A Zn atom (bonded to 4 O; 3.03 Å from the defect) at interstitial H (charge +1; as a hydroxyl; nearest metals Ga at 2.3 Å, Ga at 2.3 Å, Zn at 2.4 Å, Ga at 2.7 Å and Zn at 3.0 Å) in amorphous gallium zinc oxide with an atomic Ga:Zn ratio of 1:1 was studied in LAK on r2SCAN geometries (remark: such values missed their lab check; a learned potential made the glass; includes a lasting rearrangement of the glass; the sign means little, as η is near 1), where its quadrupole coupling C_Q of ⁶⁷Zn equals 20.6 MHz.
Within LAK on r2SCAN geometries, an O atom (bonded to 2 In, 1 Ga and 1 Zn; 3.48 Å from the defect) at an O vacancy with one H 2.6 Å away (charge -1; as H on metal; the missing O was bonded to 3 In; the metals nearest to the vacant site are In at 1.7 Å, In at 1.8 Å, In at 2.3 Å, In at 3.1 Å and Ga at 3.4 Å) in a-InGaZnO (In:Ga:Zn = 2:1:1) (remark: such values missed their lab check; a learned potential made the glass; it may ionize in a larger cell; metals trap two of the electrons, and in HSE06 such forms are almost never as stable as charge +1) is found to have a quadrupole coupling C_Q of ¹⁷O of -2.53 MHz.
Within r2SCAN, vanadium (V, which isn't a vacancy) on Ti's site in rutile TiO2 in P42/mnm (net spin 1 μB at charge 0 and 2 μB at charge -1) (remark: depends on the cell's size; such energies were too low in their lab check) is found to have a vertical photoionization energy (electron release from charge -1) of 1.24 eV.
Within PBEsol on HSE06 geometries, a Si dangling bond (backed by one Ge, one O and one Si) with added NH2 (charge 0; 0.3 Å into the amorphous SiO2 from the Si0.75Ge0.25/SiO2 interface at the channel's upper face; nearest its centre are N at 0.2 Å, H at 1.1 Å and H at 1.1 Å) in a stack of HfO₂/SiO₂ on (001) Si₀.₇₅Ge₀.₂₅ coherently strained to silicon (remark: atoms' shifts narrowly missed their lab check; one small model of the interface; the alloy is an ordered stand-in) is found to have an initial-state Si 2p binding-energy shift caused by the defect (one atom 3.7 Å from the defect's centre) of -0.01 eV, an initial-state Si 2p binding-energy shift caused by the defect (mean over 2 atoms 3.8 Å from the defect's centre) of 0.02 eV, an initial-state Si 2p binding-energy shift caused by the defect (one atom 3.9 Å from the defect's centre) of 0.06 eV, an initial-state O 1s binding-energy shift caused by the defect (one atom 4.0 Å from the defect's centre) of 0.04 eV, an initial-state O 1s binding-energy shift caused by the defect (mean over 2 atoms 4.1 Å from the defect's centre) of 0.07 eV and an initial-state Si 2p binding-energy shift caused by the defect (one atom 4.4 Å from the defect's centre) of 0.02 eV.
Within RPBE, a Ga DB backed by three N atoms near the interface of SiO₂ with the polar faces of Al₀.₂₅Ga₀.₇₅N (0.6 Å into the Al0.25Ga0.75N from interface 1, the metal face, (0001), of Al0.25Ga0.75N against SiO2, total charge 0, reaction: among the atoms of Ga-Cl + H2O, a step that breaks Al-Cl and forms Al-O) (remark: one path at one site in one model; may include a change elsewhere in the stack; the reactants have a lower arrangement; not checked against measurements) is found to have a reaction energy (final less initial state) of -1.25 eV.
Ta at the In position (TaIn) in indium phosphide InP (total magnetic moment 1 μB for q = +1 and 2 μB for q = 0) was studied in DD-r2SCAN + one-dimensional multiphonon theory with HSE06 coupling (remark: other routes probably dominate; depends on where the coupling is taken; such values missed their lab check badly, and real capture can be far faster), where its direct multiphonon capture cross-section at 300 K (electron capture at charge +1) equals 1.5e-22 cm².
Within r2SCAN, an O atom (bonded to 1 Ga and 2 Zn; 3.88 Å from the defect) at an O vacancy holding two H (charge +2; as one H on metal and a hydroxyl; the missing O was bonded to 3 In and 1 Zn; nearest metals In at 2.1 Å, In at 2.1 Å, Zn at 2.5 Å, In at 2.6 Å and Zn at 3.2 Å) in a-InGaZnO (In:Ga:Zn = 2:1:3) (remark: not checked against measurements; a learned potential made the glass; without the cell's charged background, about 0.2 eV higher per unit of positive charge; with the core hole its sign may differ) is found to have an initial-state O 1s binding-energy shift (relative to its element's mean in the defect-free film) of -0.06 eV and an initial-state O 1s binding-energy shift (relative to the same atom without the defect) of 0.08 eV.
a shorted capacitor of wurtzite AlN (0001) between W(110) electrodes (8 cation planes thick, bcc W strained to fit the film, abrupt single-domain model, polarized from bottom to top, with one N vacancy in the outermost layer at the top interface, one per 42 Å², neutral cell, planes counted from the interface that the polarization points away from) was studied in r2SCAN+rVV10 (remark: not checked against measurements), where its mean cation Bader charge in cation plane 7 equals 2.26 e and its mean cation Bader charge in cation plane 8 equals 1.92 e.
La at the vanadium position (La_V) in hexagonal vanadium nitride VN in P6̄m2, #187 was studied in RPBE on r2SCAN geometries (remark: not checked against measurements), where its solution energy (against bulk La and bulk V) equals 6.89 eV.
Within r2SCAN+rVV10//rev-vdW-DF2, the dissociation step *CCHCHCCCHCHC → *CHCHCCCHCHC + *C on the (100) facet of Ir (remark: the same calculation in rev-vdW-DF2 missed its lab check) is found to have an activation barrier from the adsorbed reactant of 1.59 eV.
Ru on Ba's site in rhombohedral BaTiO3 in R3m was studied in DD-RSH-CAM (remark: less sure for a partly filled d or f shell), where its transition level above valence band (+4/+2) equals 1.93 eV, its transition level below conduction band (+4/+2) equals 3.26 eV, its transition level above valence band (+2/+1) equals 2.38 eV, its transition level below conduction band (+2/+1) equals 2.81 eV, its transition level above valence band (+1/0) equals 3.20 eV and its transition level below conduction band (+1/0) equals 1.99 eV.
the H-decorated V_S near the interface between amorphous HfO₂ and monolayer WS₂ (1.5 Å from interface 1, on the WS₂ monolayer side) was studied in HISS (remark: one site in one model; not checked against measurements), where its binding energy (positive if bound) relative to a free H atom (charge -2 before and after) equals 2.60 eV.